Calculated properties

We ran PBEsol ΔSCF on r2SCAN+rVV10 geometries on a surface Mg atom (bonded to 4 O, and to F and C of the adsorbate; 0.1 Å above the adsorbate-free surface's top heavy atom) beside reacted CF2 (split into CO (with O from the slab, on Mg) and 2 × F (on Mg)) on clean MgO(100) (adsorbate coverage of 0.71 per nm²) (remark: its lab check passed, but had no case like this; other products may be lower) and found that its Mg 2p3/2 binding energy shift relative to the substrate peak is 0.95 eV.